Calculations on Nb_Se in free-standing monolayer 2H-WSe2 with rev-vdW-DF2 (remark: such values missed their lab check) yield a (+1/0) defect level above the top of the valence band of 0.66 eV, a (+1/0) defect level below the bottom of the conduction band of 0.94 eV, a CTL (+1/0) w.r.t. vacuum of -4.65 eV, a (0/-1) defect level above the top of the valence band of 1.64 eV, a (0/-1) defect level below the bottom of the conduction band of -0.04 eV and a CTL (0/-1) w.r.t. vacuum of -3.67 eV.
Calculations on Pd on Ga's site in wurtzite GaN (space group P63mc) (net spin 2 μB at charge +1 and 3 μB at charge 0) with HSE yield a (+1/0) defect level above the top of the valence band of 0.55 eV and a (+1/0) defect level below the bottom of the conduction band of 2.66 eV.